DFT results

| Compound | Symmetry | Theory | Remark | Mean distance from the W site to its 7 nearest neighbours [Å] |
|---|---|---|---|---|
| WZrO$_4$ | No. 7 | r2SCAN | doubtful: two programs disagree under PBEsol | 2.076 |